First-principles data

We ran EV93 on Mg2SnSiN4 in I-42m (at 4.5 GPa) and found that its directional harmonic mean hole mass ⟨1/mh*⟩⁻¹ is 1.446 m_0.

When C2H6Cl5TaSe in No. 36 is calculated with r2SCAN+D3(BJ), the ΔHf is -0.78 eV/atom.

When Fe2Ni in Immm (+1% biaxial strain in the (010) plane) is calculated with DFT (r2SCAN) (remark: doubtful: it relaxed to a cell whose proportions differ from the given one's by over 8%), the D(E) averaged from about 0.2 eV below to about 0.2 eV above EF is 0.588 states/eV per atom, the mean magnitude of the group velocity on the Fermi surface is 4.257 10⁵ m/s, the spin polarization near the Fermi level is -57.14 %, the largest local magnetic moment (spin contribution) is 2.916 μ_B, the strain energy is 0.988 meV per atom and the direction-averaged in-plane stress σip (positive for tension) is 1.366 GPa.

We ran MACE-MPA-0 (machine-learned potential) on Ba3Sn2O7 (barium tin oxide) in No. 65 (-2.4% (100) biaxial strain) and found that its volume per atom is 16.0 Å³ per atom.